DFT results

crystal, space group, case, method, result
ordered Cd0.5Hg0.5Te, -, "(001) thin film, thickness: approx. 12 Å, indexing: ordered cell, substitution: S for outermost Te", DFT (PBEsol), ionization potential 4.98 eV
TaRu2Fe intermetallic, Fm-3m, "neutral Fe_Ta, vs. pure elements, 32 atoms/cell", DFT (r2SCAN), formation energy 1.41 eV
F7 I1 Pb4, Cmcm, "neutral V_F (11-fold site), periodic cell with 24 atoms", DFT (r2SCAN), calculated widest gap near the Fermi level 1.924 eV; calculated gap between filled and empty levels 0.607 eV
V7PbAl4C4 (vanadium lead aluminum carbide), P-6m2, intermediate pair configuration, rev-vdW-DF2, density of states within about 0.4 eV of the Fermi level 0.621 states/eV per atom
TaRu2Ge, -, "(100) film, about 8 Å thick (on the ordered crystal's own axes), with Fe for the outermost Ru", DFT-LDA, calculated band gap 0.00 eV
Sr2La2O5 (strontium lanthanum oxide), Cmce, "Hf_La, 1 out of 8", DFT (r2SCAN), lattice constant a 12.38 Å; lattice constant b 6.826 Å; lattice constant c 6.705 Å; mean distance from the doped site to its 8 nearest neighbours 2.491 Å; change in volume per atom -1.332 %
CrB-type ZrSi, -, "(1 0 0) slab, thickness t = 7.5 Å", r2SCAN+D3(BJ)-ATM, density of states within about 0.2 eV of the Fermi level 0.676 states/eV per atom
TiRu2NiAl2 intermetallic, P4mm, "Sn_Al (next to 5 Al, 4 Ni, 4 Ru and 1 Ti), 1 out of 8", DFT (r2SCAN), density of states within about 0.4 eV of the Fermi level 0.371 states/eV per atom
Cd2HgTe3, Pmn21, "In substituting for Cd (site 1 of 2), 1 in 8", DFT (r2SCAN), lattice constant a 4.665 Å; lattice constant b 14.02 Å; lattice constant c 6.584 Å; mean distance from the doped site to its 4 nearest neighbours 2.892 Å; change in volume per atom 1.598 %
CaAl2Se4, I422, "(100) surface, 3.7 Å film", HISS, ionization potential 6.89 eV
Sc5BiTe4 (scandium bismuth telluride), Immm, "(0 1 0) slab, thickness t = 5.8 Å", DFT (r2SCAN), mean distance to the nearest neighbour 2.910 Å; distance between the film's outermost nuclei 3.751 Å; shortest distance between two atoms 2.896 Å
AgCu4Al2, I4/mmm, "(100) surface, 4.5 Å film", DFT (r2SCAN), surface energy 1.64 J/m2